Within optB88-vdW//rev-vdW-DF2, adsorbed CCCHC(C)O → adsorbed CCCHCC + adsorbed O on θ-CuAl2(101) with Al/Cu termination (remark: the same calculation in rev-vdW-DF2 missed its lab check; the surface itself rearranges; a much lower path may exist) is found to have an activation energy from the adsorbed reactant of 1.28 eV.
The etch step *NH2 + *NH → *N + NH3(g) (NH3 forming from NH2 and a neighbouring NH; once the site has reacted with 3 HBr) on (10-10) face of AlN with no preadsorbed species (0.93 nm² supercell) was studied in r²SCAN+rVV10 (remark: not checked against measurements; the initial surface may have a lower form), where its forward barrier height ΔE‡ equals 3.14 eV and its reverse activation energy relative to the adsorbed products equals 0.30 eV.
TaAl3 (tantalum trialuminide) (I4/mmm) (D0₂₂, [100] uniaxial-stress tension (transverse and shear stresses zero)) was studied in GGA-PBEsol, where its true tensile stress at 1% strain equals 2.14 GPa, its true tensile stress at 2.5% strain equals 5.27 GPa, its true tensile stress at 5% strain equals 10.2 GPa, its true tensile stress at 7.5% strain equals 14.6 GPa, its true tensile stress at 10% strain equals 18.1 GPa and its true tensile stress at 12.5% strain equals 20.4 GPa.
The (Si(Ga)–Cu(Ga)) defect complex in GaAs (gallium arsenide) (energetically preferred configuration in each charge state) was studied in HSE, where its relaxation volume in charge state -1 with the Fermi level at the valence band maximum equals -8.5 Å3, its relaxation volume for q = -1, EF at the CBM equals -27.2 Å3, its biaxial strain coefficient of the defect formation energy ((001) plane, tensile positive), lowest value over all orientations, charge state -1, Fermi energy at the valence-band edge equals 40 meV/%, its largest (most positive) strain derivative of the formation energy among defect orientations, (001) biaxial tension, charge state -1, Fermi level at the valence band maximum equals 46 meV/%, its strain sensitivity of the defect formation energy under [110] uniaxial tensile stress, signed minimum over orientations (q = -1, Fermi level at VBM) equals 20 meV/% and its max. dE_f/dε over orientations (uniaxial stress ∥ [110], tensile ε > 0, q = -1, EF = E_VBM) equals 22 meV/%.
Within r²SCAN, Ni(i) in monoclinic hafnia (P21/c) (overall spin moment 1 μB when the defect charge is +1, 0 μB when it is 0) (remark: a lower electronic state was found; such values missed their lab check) is found to have a Franck–Condon shift dFC in charge state +1, from the geometry of charge state 0 of 1.62 eV and a Franck–Condon shift dFC in charge state 0, from the geometry of charge state +1 of 1.82 eV.
A Zn atom (bonded to 4 O; 3.75 Å from the defect) at an O vacancy holding two H (charge 0; as two H on metals; the missing O was bonded to 4 In; nearest metals In at 2.1 Å, In at 2.3 Å, In at 2.4 Å, In at 2.8 Å and Zn at 3.7 Å) in amorphous indium-zinc oxide (2:1 In:Zn) was studied in r²SCAN (remark: such values missed their lab check; a learned potential made the glass), where its C_Q(⁶⁷Zn) equals 18.9 MHz and its ηQ equals 0.33.
Within ωB97M-V/SMD//B3LYP-D4, the SiF3-SiH(SiH3)2 + HO2⁻ reaction in water (Si–Si bond oxidation, silicon cluster model) (multistep oxidation in 1 M etchant with 3 extra explicit solvent waters) (remark: this method missed its lab check; no saddle was found, so a constrained structure stands in for it) is found to have a free energy of the Si–O bond-forming transition state TS1 relative to the isolated reactants at 25 °C of 18.3 kJ/mol.
Within GGA-PBEsol, the band of the O-H stretch of weakly hydrogen-bonded OH bonded to Si (mixed with the O-H stretch of OH bonded to Si; one mode per cell) at the reacting site after the step O-H* + SiMe3(NMe2) → O-SiMe3* + HNMe2 on OH-terminated Si(111) (one OH per surface Si atom) (1.2 nm² supercell) (remark: an idealized termination; the product may have lower forms) is found to have an average bond length for the stretching mode of 0.977 Å.
Au(Ti) in rutile titanium dioxide (P42/mnm) (overall spin moment 0 μB when the defect charge is +1, 1 μB when it is 0) was studied in HISS (remark: one charge is never the lowest (negative U); depends on the cell's size; a lower state was found; this method missed its lab check), where its E(1+/0) - E_VBM equals 2.17 eV and its E_CBM - E(1+/0) equals 1.98 eV.
the gas-phase reaction Hf(CH3O)3Cp + SiH3NHSiH3 → Hf(N(SiH3)2)(CH3O)3 + CpH (second reactant: a molecular model of an imide bridge; surface modeled: silicon nitride) was studied in transition-state theory with Eckart tunneling on r²SCAN-D4//ωB97X-D3(BJ) (remark: not checked against measurements), where its log10 k at 100 °C (high-pressure limit, k in cm³ molecule⁻¹ s⁻¹) equals -27.1, its log10 k at 200 °C (high-pressure limit, k in cm³ molecule⁻¹ s⁻¹) equals -24.8, its log10 k at 300 °C (high-pressure limit, k in cm³ molecule⁻¹ s⁻¹) equals -23.2 and its log10 k at 400 °C (high-pressure limit, k in cm³ molecule⁻¹ s⁻¹) equals -22.1.
Within ωB97M-V//ωB97X-D3(BJ), an intermediate in the gas-phase ligand metathesis HfI4 + Al(C2H5)3 → Hf(C2H5)I3 + Al(C2H5)2I (singlet state, old and new bonds both present) (remark: not checked against measurements) is found to have an enthalpy at 298 K with respect to the infinitely separated reactants of -83.6 kJ/mol.
Tantalum diffusion via vacancies in RhAl (rhodium aluminide) (Pm-3m) (substitutional on the Al site, paired with an Al vacancy, chemical potentials limited by the elemental phases or spontaneous vacancy formation, competing compounds neglected) was studied in PBEsol on r²SCAN geometries (remark: the same calculation in r2SCAN missed its lab check; may not be converged with the cell's size; diffusion in real samples may be far faster), where its diffusion activation energy at the equilibrium vacancy concentration under Rh-rich conditions equals 3.20 eV and its diffusion activation energy at the equilibrium vacancy concentration under Al-rich conditions equals 5.14 eV.
Within r²SCAN on HSE06 geometries, Hf on Ge's site next to N on O's site in alpha-quartz GeO2 (P3121) (charge +1, spin 1, about C1 symmetry, nucleus: Hf with 4 O at 1.90 to 2.27 Å and 1 N at 2.35 Å, part of the defect, 2.35 Å from the atom with the most spin) is found to have a Voronoi atomic spin population ρ of -0.021 electrons.
SiH4(a) → SiH3(a) + H(a) on Si-terminated t-MoSi2(112) predosed to a coverage of 16.9 F atoms/nm² (1.24 nm² surface supercell) was studied in optB88-vdW//rev-vdW-DF2 (remark: not checked against measurements; the surface itself rearranges; the layer rearranges into a higher form than its reference, and a lower one may exist; the layer has a lower arrangement that the search missed; may include a further rebuilding of the surface), where its ΔE_rxn (species adsorbed separately) equals 0.61 eV.
Within binary-encounter-Bethe (BEB) theory on Hartree-Fock orbitals with an ωB97M-V threshold, gaseous Mo(CO)4(py) (name: tetracarbonyl(pyridine)molybdenum) (remark: not checked against measurements) is found to have a total electron-impact ionization cross section at 8 eV of 0.239 Å², a total electron-impact ionization cross section at 10 eV of 1.43 Å², a total electron-impact ionization cross section at 12 eV of 2.70 Å², a total electron-impact ionization cross section at 15 eV of 4.72 Å², a total electron-impact ionization cross section at 20 eV of 9.22 Å² and a total electron-impact ionization cross section at 30 eV of 17.5 Å².
The reaction O-H* + SiH2(NEt2)2 → O-SiH2(NEt2)* + HNEt2 (first ligand exchange) on chlorinated α-Al2O3(0001) with terminal Cl at 5.1 nm⁻² and bridging OH at 5.1 nm⁻² (surface cell area 1.37 nm²) was studied in rev-vdW-DF2//r²SCAN+rVV10 (remark: not checked against measurements), where its precursor-state adsorption energy before reaction (negative = bound) equals -0.44 eV, its reaction energy with both reactants and products at infinite separation equals 0.44 eV, its reaction energy from separated reactants to separated products, best site found equals -0.21 eV, its pre-desorption reaction energy, from separated reactants to adsorbed products equals 0.14 eV and its product desorption energy equals 0.31 eV.
An isolated 1.76 nm thick (110) slab of Al3Os2 (I4/mmm) (8-layer slab at 300 K, current in the [1-1-1] direction) was studied in r²SCAN (remark: not checked against measurements), where its ballistic conductance per width G/W at -0.2 eV relative to the Fermi level equals 8.86 G₀/nm, its ballistic conductance per width G/W at -0.1 eV relative to the Fermi level equals 8.01 G₀/nm, its ballistic conductance per width G/W at +0.1 eV relative to the Fermi level equals 6.66 G₀/nm and its ballistic conductance per width G/W at +0.2 eV relative to the Fermi level equals 5.46 G₀/nm.
An O atom (bonded to 1 In, 1 Ga and 1 Zn; 3.48 Å from the defect) at an O vacancy holding one H (charge -1; as H on metal; the missing O was bonded to 3 In; nearest metals In at 1.9 Å, In at 2.2 Å, In at 2.2 Å, Zn at 3.5 Å and Zn at 3.5 Å) in a-InGaZnO (In:Ga:Zn = 3:1:2) was studied in r²SCAN (remark: such values missed their lab check; a learned potential made the glass; it may ionize in a larger cell; metals trap two of the electrons, and in HSE06 such forms are almost never as stable as charge +1; includes a lasting rearrangement of the glass), where its ¹⁷O quadrupole coupling constant (C_Q) equals 5.29 MHz and its ηQ equals 0.60.
An O atom (bonded to 3 In; 2.74 Å from the defect) at an O vacancy holding one H (charge -1; as H on metal; the missing O was bonded to 2 In and 2 Zn; nearest metals Zn at 1.7 Å, In at 1.9 Å, Zn at 2.2 Å, In at 2.4 Å and Zn at 3.3 Å) in a-InGaZnO (In:Ga:Zn = 3:1:1) was studied in r²SCAN (remark: such values missed their lab check; a learned potential made the glass; it may ionize in a larger cell; metals trap two of the electrons, and in HSE06 such forms are almost never as stable as charge +1), where its ¹⁷O quadrupole coupling constant (C_Q) equals 4.72 MHz and its ηQ equals 0.39.
Within PBEsol on HSE06 geometries, Fe on Ga's site next to In on Ga's site in β-Ga2O3 (C2/m) (charge +1, spin 2, on the Ga site with 6 O at a mean 2.00 Å and the Ga site with 6 O at a mean 2.00 Å, about C1 symmetry) (remark: the ground state is unsure) is found to have an integrated spin density summed over all Fe sites of 3.20 electrons, an integrated spin density summed over all Ga sites of 0.06 electrons, an integrated spin density summed over all In sites of 0.01 electrons and an integrated spin density summed over all O sites of 0.74 electrons.
Within PBEsol on rescaled r²SCAN geometries, an isolated 1.14 nm thick (100) slab of Rh (rhodium metal) (Fm-3m) (6 atomic planes, ordered array of 6.9 Cl adatoms per nm² on the upper surface) (remark: this method missed its lab check on elements' work functions) is found to have a WF (avg. of top and bottom faces) of 5.00 eV.
Within r²SCAN, an O atom (bonded to 1 In, 1 Ga and 1 Zn; 3.72 Å from the defect) at an O vacancy with one H 2.2 Å away (charge -1; as H on metal; the missing O was bonded to 1 In, 1 Ga and 2 Zn; the metals nearest to the vacant site are Zn at 1.4 Å, Ga at 1.5 Å, Zn at 2.0 Å, In at 2.4 Å and Zn at 3.4 Å) in a-InGaZnO (In:Ga:Zn = 4:2:3) (remark: not checked against measurements; a learned potential made the glass; it may ionize in a larger cell; metals trap two of the electrons, and in HSE06 such forms are almost never as stable as charge +1; without the cell's charged background, about 0.2 eV higher per unit of positive charge; with the core hole its sign may differ) is found to have an initial-state O 1s core-level binding energy shift relative to the O average in the defect-free film of 0.29 eV and an initial-state chemical shift of the O 1s XPS binding energy from the same atom's defect-free value of -0.01 eV.
Within PBE0-D3(BJ)//ωB97X-D3(BJ), gaseous Mo((CH3)3CNH)I3 (remark: the singlet is spin-contaminated, so the true gap may be twice this) is found to have a singlet energy relative to the triplet of 31.3 kJ/mol.
Within HSE06 ΔSCF on r²SCAN geometries, a Ga atom (neighbours O at 1.82, 1.85, 1.88 and 1.88 Å; nearest metal Zn at 2.81 Å) in a-InGaZnO (In:Ga:Zn = 1:4:1) (defect-free quenched configuration #6) (remark: not checked against measurements; a learned potential made the glass) is found to have a Ga 2p binding energy relative to the average for gallium in the defect-free film of -0.16 eV.
the reaction CH3CH2OH* → CH3CH2O* + H* on Ir(111) precovered with 1.9 (Cp) per nm² (1.61 nm² cell) was studied in optB88-vdW//rev-vdW-DF2 (remark: the same calculation in rev-vdW-DF2 missed its lab check on clean surfaces' barriers; the layer has a lower arrangement that the search missed; it binds differently on the clean surface; the clean surface's cell may differ in width), where its ΔEa,app (covered − clean), with gas-phase reference states equals 0.00 eV.
The reaction B-N + HCl → B-Cl + H-N of one molecule with one B-N bond in sp²-hybridized amorphous BN (attack at the B of one BN3 unit, 1.46 Å bond taken as typical, leaving N shared by 3 B at 121° and 129° to this bond) was studied in r²SCAN+rVV10 (remark: the glass is a bond-switching model; the molecule splits at another bond first), where its calculated band gap Eg of the simulation cell (Γ point, product) equals 2.65 eV.
Ag(Si) in β-silicon carbide (energetically preferred configuration in each charge state) was studied in r²SCAN (remark: not checked against measurements), where its principal value of the isotropic elastic dipole tensor, P, for q = 0 (positive = expansive) equals 12.2 eV.
one additional O atom incorporated in an amorphous Zr41Si11N48 matrix (lowest-energy site, averaged over cells) was studied in r²SCAN (remark: a most stable site has a host atom moved to another place, and a lower one may have been missed; a learned potential made the glass), where its distance from O to the nearest host atom equals 1.85 Å and its nearest-neighbour count of O equals 3.7.
An H atom (neighbours In at 1.91 Å (which has 5 O), In at 1.91 Å (3 O); nearest O at 2.46 and 2.51 Å) at an O vacancy holding two H (charge 0; as two H on metals; the missing O was bonded to 4 In; nearest metals In at 2.1 Å, In at 2.2 Å, In at 2.4 Å, In at 2.9 Å and In at 3.9 Å) in amorphous In2O3 was studied in HSE06 on r²SCAN geometries (remark: such values missed their lab check, which had only other elements; a learned potential made the glass), where its ²H C_Q equals 0.041 MHz and its ηQ equals 0.60.
The reaction O-In(acac)2* + H2O → O-In(OH)(acac)* + Hacac (co-reactant's ligand exchange; following O-H* + In(acac)3 → O-In(acac)2* + Hacac; the grafted In is bonded to one O and one OH of the surface) on hydroxylated wurtzite ZnO(0001), with 5.6 bridging OH per nm² (1.08 nm² cell) was studied in transition-state theory on rev-vdW-DF2//r²SCAN+rVV10 (remark: r2SCAN+rVV10 missed its lab check on barriers; a lower path may exist; the polar slab has an unscreened field; the products lie above the transition state), where its base-10 logarithm of the per-site rate (s⁻¹, per free site) of barrier crossing from the gas at 1 Torr and 200 °C equals 2.7, its base-10 logarithm of the per-site rate (s⁻¹, per free site) of barrier crossing from the gas at 1 Torr and 300 °C equals 2.5, its base-10 logarithm of the per-site rate (s⁻¹, per free site) of barrier crossing from the gas at 1 Torr and 400 °C equals 2.4, its common logarithm of the rate constant in s⁻¹ for going from an intermediate over the barrier at 100 °C equals 1.9, its common logarithm of the rate constant in s⁻¹ for going from an intermediate over the barrier at 200 °C equals 4.3 and its common logarithm of the rate constant in s⁻¹ for going from an intermediate over the barrier at 300 °C equals 5.9.
Zn at a Σ = 7 (0001) twist boundary in hcp Ru (areal solute density 1/1.33 nm⁻²) was studied in RPBE (remark: only its sign in r2SCAN was checked against measurements), where its change in ideal work of separation per segregant atom, Rice-Wang thermodynamic model, segregant at its most favourable site on either fracture surface (negative if embrittling) equals -0.70 eV.
amorphous Pd80Si20 with one Pd atom replaced by Ta (average over sites) was studied in PBEsol on r²SCAN geometries (remark: not checked against measurements; a learned potential made the glass), where its E_f of the substitutional defect relative to bulk Ta and bulk Pd equals -0.17 eV.